DFT results

We ran DFT-r2SCAN on CrFe3Rh6 (space group P21/m) and found that its Cr 3d projected DOS at the Fermi level (states/eV per Cr atom) is 0.60, its Fe 3d projected DOS at the Fermi level (states/eV per Fe atom) is 0.54 and its Rh 4d projected DOS at the Fermi level (states/eV per Rh atom) is 0.73.